Calculated properties

With r²SCAN+rVV10, we obtain for the etch step (*Si)2(*SiCl)SiCl + Cl(g) → (*Si)(*SiCl)SiCl2 + *Si• (Cl• breaking the Si-Si back bond; biaxially strained by +2%) on silicon (100)-(2×1) with a single chlorine on each dimer atom (1.23 nm^2 surface supercell) (remark: this method missed its lab check on barriers; a barrierless path may exist; semilocal DFT tends to lower or remove radicals' barriers; the saddle may be that of another motion) a forward activation barrier starting from the adsorbed reactant of 0.03 eV and a reverse reaction barrier of 1.28 eV.
Calculations on an O atom (bonded to 3 In and 1 Ga; 3.24 Å from the defect) at an O vacancy (charge +2; the missing O was bonded to 1 In and 2 Ga; nearest metals In at 2.1 Å, Ga at 2.2 Å, Ga at 2.4 Å, Ga at 3.0 Å and Ga at 3.7 Å) in amorphous InGaO_x (In/Ga = 1/2) with HSE06 on r²SCAN geometries (remark: such values missed their lab check; a learned potential made the glass; includes a lasting rearrangement of the glass) yield a ¹⁷O QCC (C_Q) of -2.91 MHz.
With PBEsol on HSE06 geometries, we obtain for Ca on Al's site next to Cl on O's site in alpha-Al2O3 (R-3c) (charge +1, spin 1/2, about C1 symmetry) a summed spin population Σρ(Al) of -0.01 electrons, a summed spin population Σρ(Ca) of 0.02 electrons, a summed spin population Σρ(Cl) of 0.01 electrons and a summed spin population Σρ(O) of 0.98 electrons.
Calculations on the elementary step HCN* → CN* + H* on D0₂₃-type ZrAl3(110) with Al termination with harmonic transition-state theory on optB88-vdW//rev-vdW-DF2 (remark: the same calculation in rev-vdW-DF2 missed its lab check on barriers) yield a log10(k1/s⁻¹), forward step, T = 200 °C of 3.4, a log10(k1/s⁻¹), forward step, T = 300 °C of 5.1, a log10(k1/s⁻¹), forward step, T = 400 °C of 6.4, a base-10 logarithm of the per-site reverse rate constant in s⁻¹ at 300 °C and unit coverages of 5.8 and a log10 of the fraction of gas-phase collisions with the surface that lead to reaction at 300 °C of 0.0.